ζ-Ta4C3 (R-3m): theory against experiment

### Lattice constant a
| source | value | notes |
|---|---|---|
| r²SCAN | 3.134 Å | calculated |
| PBEsol | 3.111 Å | calculated |
| PBE+D3(BJ) | 3.114 Å | calculated |
| lab | 3.116 Å | laitakarite type |

### Lattice constant c
| source | value | notes |
|---|---|---|
| PBEsol | 30.44 Å | calculated |
| r²SCAN | 30.3 Å | calculated |
| PBE+D3(BJ) | 30.46 Å | calculated |
| lab | 30 Å | laitakarite type |